Calculated properties

1. B2InO6Sr (R-3, #148), Pb dopant on an In site (Pb_In), 1 in every 4 substituted: vdW-DF-C09 near-Fermi-level density of states (DOS, window half-width ≈ 0.4 eV) 0.429 states/eV per atom
2. Pt2Se6V (P-31m, #162): DFT-LDA near-Fermi-level density of states (DOS, window half-width ≈ 0.4 eV) 0.546 states/eV per atom, degree of spin polarisation around E_F 59.05 %, max. atomic spin moment m_s 1.561 Bohr magnetons
3. Sc2WRh9 (P4/mmm): DFT (r2SCAN) near-Fermi-level density of states (DOS, window half-width ≈ 0.4 eV) 0.811 states/eV per atom
4. Al3CoNiRh (P3m1, #156), In dopant on an Al site (In_Al) (next to 6 Al, 3 Co, 2 Ni and 3 Rh), dopant: In, 11.1%: hybrid DFT (HSE06) near-Fermi-level density of states (DOS, window half-width ≈ 0.4 eV) 0.214 states/eV per atom, degree of spin polarisation around E_F 23.26 %, total spin magnetic moment of the cell 5.582 Bohr magnetons, max. atomic spin moment m_s 1.628 Bohr magnetons
5. PuSi (Pnma, #62), Ge dopant on a Si site (Ge_Si), dopant: Ge, 25%: PBEsol+SOC near-Fermi-level density of states (DOS, window half-width ≈ 0.4 eV) 2.535 states/eV per atom, total spin magnetic moment of the cell 20.75 Bohr magnetons, max. atomic spin moment m_s 4.813 Bohr magnetons, largest orbital moment magnitude on any atom 2.462 Bohr magnetons
6. BaIrO2 (Cmcm, #63): vdW-DF-cx near-Fermi-level density of states (DOS, window half-width ≈ 0.4 eV) 0.335 states/eV per atom
7. AlNTi2 MAX phase, Co dopant on an Al site (Co_Al), 1 in every 8 substituted: HISS near-Fermi-level density of states (DOS, window half-width ≈ 0.4 eV) 0.297 states/eV per atom
8. W3SnS7Se (P3m1), neutral F interstitial, 36-atom cell: r2SCAN+SOC near-Fermi-level density of states (DOS, window half-width ≈ 0.4 eV) 0.120 states/eV per atom
9. eta-CCr3Nb3: DFT (r2SCAN) (remark: doubtful: the average over energy may be far from the value at the Fermi level itself, and can even change the other way) near-Fermi-level density of states (DOS, window half-width ≈ 0.4 eV) 0.685 states/eV per atom
10. Co2Ru (Immm, #71): hybrid DFT (HSE06) near-Fermi-level density of states (DOS, window half-width ≈ 0.4 eV) 0.747 states/eV per atom
11. cubic perovskite FeO3Sr (Pm-3m, #221), Co dopant on a Fe site (Co_Fe), 1 in every 8 substituted: DFT (PBEsol) near-Fermi-level density of states (DOS, window half-width ≈ 0.4 eV) 0.257 states/eV per atom, degree of spin polarisation around E_F -33.31 %, max. atomic spin moment m_s 2.716 Bohr magnetons
12. Pd5Te (Cmmm, #65), neutral interstitial O atom (O_i), 36-atom simulation cell: DFT (PBEsol) near-Fermi-level density of states (DOS, window half-width ≈ 0.4 eV) 0.760 states/eV per atom
13. AgFe2Pd8 (C2/m, #12): DFT (PBEsol) near-Fermi-level density of states (DOS, window half-width ≈ 0.4 eV) 0.864 states/eV per atom, degree of spin polarisation around E_F -36.30 %, G_Hill 65.38 GPa, Young's modulus (Voigt–Reuss–Hill average) 175.6 GPa, max. atomic spin moment m_s 3.259 Bohr magnetons, Poisson's ratio (Hill) 0.343
14. PPd6Sb2 (P31m, #157): DFT-LDA near-Fermi-level density of states (DOS, window half-width ≈ 0.4 eV) 0.550 states/eV per atom
15. Sc2Ir3Sn2 (R3m), neutral Sc-on-Sn antisite (7-fold site), 28-atom cell: HSE12s near-Fermi-level density of states (DOS, window half-width ≈ 0.4 eV) 0.327 states/eV per atom
16. GeSi3Ti4 (P2/m, #10), As dopant on a Si site (As_Si) (site 1 of 3), dopant: As, 8.33%: DFT (r2SCAN) near-Fermi-level density of states (DOS, window half-width ≈ 0.4 eV) 0.536 states/eV per atom